Simulation summary

r2SCAN+rVV10 gives the reaction Ga-O + H2S → Ga-SH + H-O of one molecule with one Ga-O bond in Ga2O3 in non-crystalline form (in the activated complex for reaction at Ga in 5-fold O coordination, cleaving a typical 1.85 Å bond to O that links 2 Ga at an angle of 126°) (remark: a learned potential made the glass; other bonds change too; the attacked bond doesn't fully break) a Bader charge of the attacked Ga of 1.98 e, a Bader charge of the leaving O of -1.25 e, a Bader charge of the molecule's S of -0.20 e and a Bader charge of the transferred H of 0.23 e.
r²SCAN predicts that a freestanding 1.05 nm (001) film of Ni2Si (Pnma, orthorhombic) (18-atomic-layer slab, both surfaces Ni-terminated, unrelaxed spacing of 0.64 Å to the subsurface Si layer, T = 300 K, transport along [010]) (remark: not checked against measurements) has a ballistic conductance per width (Fermi level shifted by -0.2 eV) of 6.33 G₀/nm, a ballistic conductance per width (Fermi level shifted by -0.1 eV) of 7.89 G₀/nm, a ballistic conductance per width (Fermi level shifted by +0.1 eV) of 8.00 G₀/nm and a ballistic conductance per width (Fermi level shifted by +0.2 eV) of 9.72 G₀/nm.
rev-vdW-DF2 predicts that near-surface diffusion of atomic Cl into the Ti(0001) slab (Cl coverage 1.9 atoms/nm², from the most stable surface site to the most stable subsurface site up to 2.15 Å deep) (remark: not checked against measurements; magnetic, but relaxed without spin) has an overall barrier (without zero-point energy) of 3.21 eV, a zero-point correction to the barrier of 0 eV and a rate prefactor (300 °C) of 1.7e+12 s⁻¹.
HSE06 gives Ir substituting for Zn in zinc-blende ZnTe a highest stable charge of 1 e and a lowest stable charge of -1 e.
G0W0@ωB97X-D3(BJ)//ωB97X-D3(BJ) predicts that gaseous SbPhCl2 (name: dichloro(phenyl)antimony) (remark: not checked against measurements) has a binding energy of occupied level 2 (counted from the highest, with levels of like energy grouped) of 9.7 eV, a binding energy of occupied level 3 (counted from the highest, with levels of like energy grouped) of 11.3 eV, a binding energy of occupied level 4 (counted from the highest, with levels of like energy grouped) of 11.6 eV, a binding energy of occupied level 5 (counted from the highest, with levels of like energy grouped) of 12.2 eV, a binding energy of occupied level 6 (counted from the highest, with levels of like energy grouped) of 12.6 eV and a binding energy of occupied level 7 (counted from the highest, with levels of like energy grouped) of 12.6 eV.
r2SCAN+rVV10 gives the reaction O-Si(OEt)3* + H2O → O-Si(OH)(OEt)2* + EtOH (co-reactant's ligand exchange; following O-H* + Si(OEt)4 → O-Si(OEt)3* + EtOH; the grafted Si is bonded to two O of the surface) on hydroxylated monoclinic HfO2(-111), with 2.3 terminal OH and 2.3 bridging OH per nm² (1.31 nm² cell) (remark: not checked against measurements) an adsorption energy before reaction (negative if bound) of -1.39 eV and a reaction energy (from the separated reactants to the separated products, at the best site found) of 0.08 eV.
harmonic transition-state theory on RPBE//rev-vdW-DF2 predicts that the reaction SiHCl3* → SiHCl2* + Cl* on Si-terminated tetragonal WSi2(112) precovered with 4.0 N(CH3)2 per nm² (1.24 nm² cell) (remark: the barrier may be too low, as DFT didn't follow the whole path; the reactant is unbound in this method, so this means little) has a log10 of the forward rate constant in s⁻¹ (200 °C) of -0.3, a log10 of the forward rate constant in s⁻¹ (300 °C) of 2.1 and a log10 of the forward rate constant in s⁻¹ (400 °C) of 3.7.
r²SCAN gives Mg on Ga's site with added H near the interface of pseudomorphic Al0.25Ga0.75N on GaN(0001) (3.7 Å deep in GaN, interface 1, Ga-face (0001) GaN/Al0.25Ga0.75N) (remark: one site in one model; this method missed its lab check) a N-H bond length (charge state 0) of 1.024 Å, a harmonic N-H stretch wavenumber (charge state 0) of 3333 cm-1, an anharmonic N-H stretch wavenumber (charge state 0) of 3164 cm-1, a harmonic N-D stretch wavenumber (charge state 0) of 2436 cm-1 and an anharmonic N-D stretch wavenumber (charge state 0) of 2345 cm-1.